Simulation summary

r2SCAN+rVV10 predicts that ZrCl4 on 1 ML OH-capped Si(111) (one OH atop each top Si) (adsorbed without dissociation, 0.87/nm²) (remark: an idealized termination; at best metastable, as a reacted form is lower in r2SCAN+rVV10) has a vacuum level shift upon adsorption of 1.34 eV.